optB88-vdW run on sodium tungstate [Cmcm] finished: conduction-band effective mass = 0.66 m_0
DFT (LDA) run on NbW2CN2 [P-6m2] finished: density of states within about 0.2 eV of the Fermi energy = 0.292 states/eV per atom
DFT-PBE run on Zr2Ba3Te7 [I4/mmm] (remark: doubtful: it includes the strain energy of another functional's geometry) finished: formation energy per atom = -1.21 eV atom⁻¹
DFT-PBEsol run on Y3Si6N11 [P4bm], -2.25% biaxial strain in the (110) plane finished: a-axis length = 9.817 Å, lattice parameter c = 4.738 Å, density ρ = 4.288 g cm⁻³, mean nearest-neighbor separation = 1.801 Å, shortest center-to-vertex distance in the Si coordination polyhedron = 1.649 Å, longest Si–neighbour distance in the first coordination sphere = 1.741 Å
r2SCAN+rVV10 run on FeTaGe [P-62m], spins ferromagnetic (remark: doubtful: it relaxed to a cell whose proportions differ from the given one's by over 8%) finished: formation energy per atom = -0.26 eV atom⁻¹
DFT-PBEsol run on InPNi2O6 [R3] (remark: without LO-TO splitting) finished: highest phonon wavenumber at q = 0 (without LO–TO splitting) = 721 cm-1
DFT-PBEsol run on Zn2HgSeTe2 [P3m1], -2.4% biaxial strain in the (0001) plane finished: strain perpendicular to the (0001) plane = 1.782 %
DFT-PBEsol run on Cd4S2SeTe [Pm] finished: formation energy per atom = -0.51 eV atom⁻¹
DFT-PBE run on BiAlO3 [R3m] finished: volume = 11.6 A^3/atom
DFT-r2SCAN run on Ga3AlP4 [P-43m] finished: lowest zone-center optical phonon frequency (negative if imaginary) = 107.1 cm-1
DFT-PBEsol run on AlScAs2 [R3m] (remark: doubtful: it includes the strain energy of another functional's geometry) finished: formation energy per atom = -0.56 eV atom⁻¹
PET-OMat-S (machine-learned potential) run on VHf3Se8, atomically thin sheet finished: formation energy per atom = -1.14 eV atom⁻¹
DFT-PBE run on In5P4Sb [R3m], -1% biaxial strain in the (0001) plane finished: calculated energy gap = 0.00 eV
PET-OMAD-S (machine-learned potential) run on BiGaCuI [P6_3mc] (remark: without LO-TO splitting) finished: highest phonon wavenumber at q = 0 (without LO–TO splitting) = 221 cm-1
DFT-PBEsol run on Mo3Se5Te, sheet (remark: doubtful) finished: conduction-band effective mass = 0.62 m_0
LDA+SOC run on ReWS2Se2, atomically thin sheet finished: calculated energy gap = 0.00 eV
HSE06@PBE run on Cd3ZnS4 [Cm], +2% uniaxial strain along [001] finished: calculated minimum direct band gap = 2.237 eV
vdW-DF-C09 run on NbTa3N4O4 [Cm], +3% biaxial strain in the (001) plane finished: volume = 14.0 A^3/atom
PBE+D3(BJ) run on nickel phosphorus trisulfide [C2/m], +1% uniaxial strain along [100] (remark: not the ground state) finished: magnetic moment = 0.39 Bohr magnetons per atom
PBEsol+D3(BJ) run on In3BP4 [P-43m] finished: elastic constant C44 = 52.99 GPa, Poisson's ratio (Voigt–Reuss–Hill average) = 0.293, Vickers hardness (empirical model) = 6.155 GPa, v_L (polycrystal) = 5.426 km/s, polycrystalline shear wave velocity = 2.935 km/s, Debye characteristic temperature from elastic data = 353.4 K
DFT-PBEsol run on HfTiCN [Cm], +0.75% uniaxial strain along [010] finished: longest Ti–neighbour distance in the first coordination sphere = 2.245 Å, mean transverse normal strain = -0.159 %
DFT (LDA) run on Ta3Al3N8 [P-6] finished: formation energy per atom = -1.28 eV atom⁻¹
DFT-PBEsol run on α-boron [R-3m], +2.4% shear strain between [1-100] and [0001] finished: orientationally averaged effective hole mass (harmonic average) = 0.279 m_0, ΔE vs. the undeformed cell = 2.662 meV atom⁻¹, τ = 4.968 GPa [experimental value: unstrained B (β-rhombohedral, R-3m): hole mass 1.8 m_e]
DFT-PBE run on W2PtNi [Pmmm] finished: lowest zone-center optical phonon frequency (negative if imaginary) = 81.94 cm-1
DFT (LDA) run on Sn5Cu2Ag5 [P3m1] finished: volume = 19.3 A^3/atom
SevenNet-l3i5 (machine-learned potential) run on VNbHfSi6 [P2] (remark: without LO-TO splitting) finished: highest phonon wavenumber at q = 0 (without LO–TO splitting) = 409 cm-1
DFT (LDA) run on Sn2CSi [R3m] (remark: doubtful: it includes the strain energy of another functional's geometry) finished: formation energy per atom = 0.57 eV atom⁻¹
MACE-MPA-0 (machine-learned potential) run on cubic rubidium sulfide, -3% biaxial strain in the (001) plane, other dimensions held finished: ΔE vs. the undeformed cell = 10.65 meV atom⁻¹, average in-plane normal stress (+ tensile, − compressive) = -1.524 GPa
PBE+U run on Co5MgF12 [Cmmm] finished: magnetic moment = 0.17 Bohr magnetons per atom
MACE-MPA-0 (machine-learned potential) run on ScGe [Cmcm], +1% biaxial strain in the (100) plane finished: ΔE vs. the undeformed cell = 2.047 meV atom⁻¹, average in-plane normal stress (+ tensile, − compressive) = 1.679 GPa
DFT-PBE run on Ta2ScLuSe8 [Cm], -3% biaxial strain in the (010) plane finished: a-axis length = 18.72 Å, lattice parameter b = 5.117 Å, lattice parameter c = 6.647 Å, density ρ = 6.338 g cm⁻³, mean nearest-neighbor separation = 2.520 Å, shortest center-to-vertex distance in the Se coordination polyhedron = 2.348 Å
DFT (LDA) run on vanadium(II) chloride [C2/m], -1% biaxial strain in the (001) plane (remark: doubtful) finished: orientationally averaged effective hole mass (harmonic average) = 2.333 m_0